Computed values

Calculations on AcMnO3 (space group Pm-3m) with r2SCAN+rVV10 yield a heat of formation of -3.1 eV atom⁻¹.
Calculations on WTe3O12 (space group P-1, triclinic) with HSE yield a heat of formation of -1.1 eV atom⁻¹.